r2SCAN+rVV10 predicts that the yttrium uranium sulfide YUS₄ in C2/m, no. 12 has a distance to the convex hull of 75 meV/atom, a crystal binding energy relative to isolated atoms of 5.63 eV atom⁻¹, a volumetric mass density of 4.78 g cm⁻³ and a formation energy per atom including spin-orbit coupling of -1.874 eV atom⁻¹.
r2SCAN+SOC gives the strontium platinum zirconium oxide Sr₄PtZr₃O₁₂ in P1̄, no. 2 a valence-band spin splitting of 0.00 meV, a k-linear spin-splitting coefficient of the valence band of 0.00 eV Å, a spin splitting of the conduction band of 0.00 meV and a spin-splitting strength α in the conduction band of 0.00 eV Å.